compound & symmetry & theory & result \\
\hline
ZnPd$_2$Ti & No. 225 & r2SCAN meta-GGA & nearest-neighbour Pd–Zn distance 2.67 angstrom; nearest-neighbour Ti–Pd distance 2.67 angstrom \\
ZnPt$_8$ & No. 139 & r2SCAN meta-GGA & shortest Pt–Pt bond length 2.72 angstrom; nearest-neighbour Pt–Zn distance 2.74 angstrom \\
Zn$_4$Pt$_2$Ba$_3$ & No. 12 & r2SCAN meta-GGA & nearest-neighbour Pt–Zn distance 2.57 angstrom; nearest-neighbour Ba–Zn distance 3.29 angstrom \\
NbFeCa$_2$O$_6$ & No. 14 & r2SCAN+U & nearest-neighbour Nb–O distance 1.98 angstrom; nearest-neighbour Fe–O distance 2.02 angstrom; nearest-neighbour Ca–O distance 2.33 angstrom \\
NaCmF$_4$ & No. 143 & r2SCAN meta-GGA & nearest-neighbour Na–F distance 2.30 angstrom; shortest Cm–F bond length 2.36 angstrom \\
BiAg$_2$Ba$_5$ & No. 140 & r2SCAN meta-GGA & shortest Ag–Ag bond length 3.10 angstrom; nearest-neighbour Ba–Ag distance 3.50 angstrom; nearest-neighbour Ba–Bi distance 3.79 angstrom \\
Ru$_2$VTi$_3$ & No. 123 & r2SCAN meta-GGA & nearest-neighbour Ti–Ru distance 2.65 angstrom; nearest-neighbour Ti–V distance 2.73 angstrom \\
Co$_2$Ba$_4$S$_4$I$_5$ & No. 87 & r2SCAN+rVV10 & nearest-neighbour Co–S distance 2.20 angstrom; nearest-neighbour Ba–S distance 3.14 angstrom; nearest-neighbour Ba–I distance 3.53 angstrom \\
SrCaLa2In4 & R-3m & r2SCAN meta-GGA & nearest-neighbour La–In distance 3.36 angstrom; nearest-neighbour Ca–In distance 3.38 angstrom; nearest-neighbour Sr–In distance 3.44 angstrom \\
Co$_{21}$Cr$_2$B$_6$ & No. 225 & r2SCAN meta-GGA & nearest-neighbour Co–B distance 2.06 angstrom; shortest Co–Co bond length 2.34 angstrom; nearest-neighbour Cr–Co distance 2.36 angstrom \\
MgNaCsI$_4$ & No. 11 & r2SCAN+rVV10 & nearest-neighbour Mg–I distance 2.69 angstrom; nearest-neighbour Na–I distance 3.09 angstrom; nearest-neighbour Cs–I distance 3.72 angstrom \\
Ga$_5$Zn$_2$Ti$_5$ & No. 12 & r2SCAN meta-GGA & nearest-neighbour Zn–Ga distance 2.42 angstrom; shortest Ga–Ga bond length 2.60 angstrom; nearest-neighbour Ti–Ga distance 2.68 angstrom; nearest-neighbour Ti–Zn distance 2.75 angstrom \\
Co$_3$V$_2$MgSb$_3$ & No. 9 & r2SCAN meta-GGA & nearest-neighbour V–Co distance 2.36 angstrom; nearest-neighbour Co–Sb distance 2.43 angstrom; nearest-neighbour Mg–Co distance 2.61 angstrom \\
Ga$_{11}$InAg & No. 12 & r2SCAN meta-GGA & nearest-neighbour Ag–Ga distance 2.61 angstrom; shortest Ga–Ga bond length 2.61 angstrom; nearest-neighbour In–Ga distance 3.14 angstrom \\
NbSeS & No. 187 & r2SCAN+rVV10 & nearest-neighbour Nb–S distance 2.50 angstrom; nearest-neighbour Nb–Se distance 2.59 angstrom \\
AlGaPtRu & No. 216 & r2SCAN meta-GGA & nearest-neighbour Pt–Ga distance 2.61 angstrom; nearest-neighbour Ru–Al distance 2.61 angstrom; nearest-neighbour Ru–Ga distance 2.61 angstrom \\
Zn$_3$Pd$_2$Ti$_3$ & No. 71 & r2SCAN meta-GGA & nearest-neighbour Pd–Zn distance 2.69 angstrom; nearest-neighbour Ti–Pd distance 2.70 angstrom; nearest-neighbour Ti–Zn distance 2.76 angstrom \\
SnTiRbCl$_6$ & No. 5 & r2SCAN+U+rVV10 & nearest-neighbour Ti–Cl distance 2.39 angstrom; nearest-neighbour Sn–Cl distance 2.66 angstrom; nearest-neighbour Rb–Cl distance 3.21 angstrom \\
Y3Cu2Zn9 & Immm & r2SCAN meta-GGA & shortest Zn–Zn bond length 2.49 angstrom; nearest-neighbour Cu–Zn distance 2.53 angstrom; nearest-neighbour Y–Zn distance 2.98 angstrom \\
RhTlK$_2$Cl$_6$ & No. 148 & r2SCAN+rVV10 & nearest-neighbour Rh–Cl distance 2.35 angstrom; nearest-neighbour Tl–Cl distance 3.02 angstrom; nearest-neighbour K–Cl distance 3.15 angstrom \\
OsLaBa$_2$O$_6$ & No. 12 & r2SCAN meta-GGA & nearest-neighbour Os–O distance 1.97 angstrom; nearest-neighbour La–O distance 2.36 angstrom; nearest-neighbour Ba–O distance 2.76 angstrom \\
Zr10Ga3Bi3 & P-62m & r2SCAN meta-GGA & shortest Zr–Zr bond length 2.75 angstrom; nearest-neighbour Zr–Ga distance 2.84 angstrom; nearest-neighbour Zr–Bi distance 2.92 angstrom \\
ordered Li$_2$Ge$_{0.5}$Si$_{0.5}$O$_3$ & No. 5 & r2SCAN meta-GGA & nearest-neighbour Si–O distance 1.80 angstrom; nearest-neighbour Ge–O distance 1.89 angstrom; nearest-neighbour Li–O distance 1.98 angstrom \\
RuHf$_8$Te$_6$ & No. 59 & r2SCAN meta-GGA & nearest-neighbour Hf–Ru distance 2.63 angstrom; nearest-neighbour Hf–Te distance 2.85 angstrom \\
TaTi$_2$ & No. 2 & r2SCAN meta-GGA & shortest Ti–Ti bond length 2.72 angstrom; shortest Ta–Ta bond length 2.79 angstrom \\
Bi$_2$ZnSr & No. 139 & r2SCAN+rVV10 & nearest-neighbour Zn–Bi distance 2.85 angstrom; shortest Bi–Bi bond length 3.21 angstrom; nearest-neighbour Sr–Bi distance 3.45 angstrom \\
RhMgSr & No. 189 & r2SCAN meta-GGA & nearest-neighbour Mg–Rh distance 2.84 angstrom; nearest-neighbour Sr–Rh distance 3.07 angstrom \\
CuPt$_4$Sr$_2$Ge$_3$ & No. 115 & r2SCAN meta-GGA & nearest-neighbour Pt–Ge distance 2.48 angstrom; nearest-neighbour Pt–Cu distance 2.54 angstrom; nearest-neighbour Sr–Cu distance 3.29 angstrom \\
ordered Mg$_{0.5}$Zn$_{0.5}$VO$_3$ & No. 8 & r2SCAN+U & nearest-neighbour V–O distance 1.65 angstrom; nearest-neighbour Zn–O distance 1.96 angstrom; nearest-neighbour Mg–O distance 1.99 angstrom \\
Ti2AuSn & P4/mmm & r2SCAN meta-GGA & nearest-neighbour Au–Sn distance 2.91 angstrom; shortest Ti–Ti bond length 2.91 angstrom \\
SnPt$_6$Pd$_{12}$ & No. 148 & r2SCAN meta-GGA & nearest-neighbour Pd–Pt distance 2.74 angstrom; nearest-neighbour Pd–Sn distance 2.78 angstrom \\
FeMnP$_4$O$_{12}$ & No. 15 & r2SCAN+U & nearest-neighbour P–O distance 1.47 angstrom; nearest-neighbour Fe–O distance 2.03 angstrom; nearest-neighbour Mn–O distance 2.09 angstrom \\